Calculated properties

Crystal; System; Theory; Remark; Net spin on the atom (in its Voronoi cell) [electrons]; Net s spin on the atom (in its PAW sphere) [electrons]; Net p spin on the atom (in its PAW sphere) [electrons]; Net d spin on the atom (in its PAW sphere) [electrons]
zinc-blende gallium arsenide; Ga_{As}-V_{As} complex, charge +2, spin 1/2, about Cs symmetry, nucleus: Ga with 3 As at 2.43 to 2.47 Å and 1 Ga at 2.46 Å, 2.46 Å from the atom with the most spin, mean of 2 alike; HSE06; probably depends on the cell's size; 0.134; 0.020; 0.103; 0.009